Simulation summary

hybrid DFT (HSE06) predicts that the (Sc_Hf–W_Hf) defect complex in HZO (HfZrO4) (Pc) (ordered alloy, ground-state structure in each charge state) (remark: its two charges lie on unlike sites or axes; not checked against measurements) has a transition level above valence band (+1/0) of 3.26 eV, a pressure coefficient of the transition level's height above the valence band (+1/0) of -2 meV/GPa and a pressure coefficient of the transition level's depth below the conduction band (+1/0) of 13 meV/GPa. hybrid DFT (HSE06) gives a Pt_i center in fluorite cerium dioxide (remark: a lower state may be missing; spin-orbit coupling matters here, and is left out; less sure for a partly filled d or f shell; r2SCAN misplaces the host's 4f levels; an unsure finite-size correction; the host's gap may be too narrow; this method missed its lab check) a transition level above valence band (+6/+4) of 0.31 eV and a transition level below conduction band (+6/+4) of 3.32 eV. r²SCAN with HSE06 band edges gives a N_O center in tetragonal zirconium silicate (ZrSiO4) (I41/amd) (remark: an unsure finite-size correction; the carriers may be the host's own; a charge may not be stable; the host's gap may be too narrow; this method missed its lab check) a transition level above valence band (+5/+4) of 0.40 eV and a transition level below conduction band (+5/+4) of 6.05 eV. r²SCAN with HSE06 band edges predicts that a Na_Ti center in rhombohedral BTO (remark: the host's gap is unsure; the carriers probably lie mostly on the host's atoms) has a transition level above valence band (-1/-3) of 0.85 eV and a transition level below conduction band (-1/-3) of 3.11 eV. HISS predicts that a N_O center in tetragonal rutile tin dioxide (spin magnetic moments of 1 and 0 μB in charge states 0 and -1, respectively) (remark: this method missed its lab check) has a transition level above valence band (0/-1) of 3.26 eV and a transition level below conduction band (0/-1) of 0.79 eV. PBEsol on r²SCAN geometries gives an interstitial tin impurity in amorphous hydrogenated carbon (a-C:H, 36% H) (mean of per-cell minimum-energy sites) (remark: not checked against measurements; the glass is a bond-switching model; charge or spin leaves the guest in some cells; inside a band) a transition level above valence band (+2/+1) of -1.14 eV and a transition level above valence band (+1/0) of -0.12 eV. r²SCAN+rVV10 with HSE06 band edges + a hydrogenic model with r²SCAN's band mass predicts that an I_S center in galena (lead(II) sulfide) (remark: spin-orbit coupling matters here, and is left out; this method missed its lab check) has a transition level above valence band (+1/0) of 0.80 eV and a transition level below conduction band (+1/0) of 0.00 eV. hybrid DFT (HSE06) gives a Re_Ti center in rutile titanium dioxide (M_tot = 1 μ_B at q = +2, M_tot = 2 μ_B at q = +1, metastable state at q = +1) (remark: depends on the cell's size) a transition level above valence band (+2/+1) of 2.23 eV and a transition level below conduction band (+2/+1) of 1.19 eV. r²SCAN+rVV10 predicts that freestanding 2H-WS2 (monolayer, 4% biaxial tensile strain) with one adsorbed Ni atom (remark: such values missed their lab check) has a transition level above valence band (+1/0) of -0.23 eV, a transition level below conduction band (+1/0) of 1.24 eV and a transition level relative to the vacuum level (+1/0) of -5.92 eV. HSE06 on r²SCAN geometries gives an Fe atom dissolved interstitially in amorphous HfO2 (mean of per-cell minimum-energy sites) (remark: not checked against measurements; a learned potential made the glass) a transition level above valence band (+3/+2) of 2.09 eV and a transition level above valence band (+2/+1) of 3.90 eV. HISS gives the (As_Si–P_C) defect complex in 4H-silicon carbide (P63mc) (hk pair with h on the C sublattice and k on the Si sublattice, net magnetic moment 1 μB when the charge is +1 and 0 μB when it is 0) (remark: one charge is never the lowest (negative U); the same atoms are lower as another defect; this method missed its lab check) a transition level above valence band (+1/0) of 2.86 eV and a transition level below conduction band (+1/0) of 0.82 eV. hybrid DFT (HSE06) predicts that a V_Ga center in zincblende gallium phosphide (spin magnetic moments of 2 and 1 μB in charge states -1 and -2, respectively) has a transition level above valence band (-1/-2) of 0.82 eV and a transition level below conduction band (-1/-2) of 1.44 eV.